Computed values

anatase TiO2, substitutional Mn impurity at the Ti site, charge +1, spin 2, about Cs symmetry by r2SCAN on HSE06 geometries (remark: a lower, rearranged state exists; a state with opposed spins is lower; the ground state is unsure) => total net spin on manganese atoms 2.71 electrons, total net spin on oxygen atoms 1.26 electrons, total net spin on titanium atoms 0.02 electrons
rutile SnO2 [P42/mnm], Mn on Sn's site, charge -1, spin 2, about C2h symmetry by DD-PBE0 on HSE06 geometries => total net spin on manganese atoms 3.81 electrons, total net spin on oxygen atoms 0.16 electrons, total net spin on tin atoms 0.03 electrons